First-principles data

formula & symmetry & system & theory & isomer shift at Ir nuclei with respect to a metallic Ir absorber [mm/s] \\
\hline
YIrGa$_2$ & #63 & 193Ir Mössbauer spectroscopy & r2SCAN meta-GGA & 0.50 \\
Ca$_5$Ir & #62 & 193Ir Mössbauer spectroscopy & r2SCAN meta-GGA & 2.24 \\
Sc$_2$IrZn$_{16}$ & #160 & 193Ir Mössbauer spectroscopy & r2SCAN meta-GGA & -0.68 \\
CaIrGa3 & I4mm & 193Ir Mössbauer spectrum & r2SCAN meta-GGA & 0.68 \\
SrLaIr & P21/m & 193Ir Mössbauer spectrum & r2SCAN meta-GGA & 2.92 \\
Ti$_3$IrS$_6$ & #148 & 193Ir Mössbauer spectroscopy & r2SCAN meta-GGA & -1.56 \\
Er$_7$I$_{12}$Ir & R$\bar{3}$ & 193Ir Mössbauer spectrum & r²SCAN+rVV10 & 3.39 \\
HfNi$_2$Ir & #123 & 193Ir Mössbauer spectroscopy & r2SCAN meta-GGA & 1.08 \\